Calculated properties

Q: What does PBE give for corundum-type In2O3 (space group R-3c)?
A: The mean electron effective mass is 0.15 m_e.
In the lab, In2O3 (Ia-3) shows an electron mass of 0.3 m_e (crystalline).

Task: estimate the SCAN result for an atomically thin sheet of PbBi₂Se₄ (+2% uniaxial strain in its plane, at right angles to a shortest lattice vector).
Answer: mean electron effective mass 0.12 m_e

Q: What does r²SCAN+D4 give for Ga₃Al₂As₅ (space group R3m)?
A: The mean electron effective mass is 0.09 m_e.

Task: estimate the PBEsol result for 2H-SiC.
Answer: mean electron effective mass 0.35 m_e
In the lab, SiC (α, wurtzite, P63mc) shows an electron mass of 0.6 m_e.

Task: estimate the PW91 result for Ga4Al4P3As5 (space group Pm) (+1.6% uniaxial strain along [010]).
Answer: mean electron effective mass 0.15 m_e

Q: What does vdW-DF give for BaAl2SnO6 (space group R32)?
A: The mean electron effective mass is 0.23 m_e.

Task: estimate the PBE result for SrGeMoO₆ (space group P312) (-1.5% biaxial strain in the (11-20) plane).
Answer: mean electron effective mass 0.81 m_e

Task: estimate the PBEsol result for KLaHf₂S₆ (space group P4/mmm).
Answer: mean electron effective mass 0.23 m_e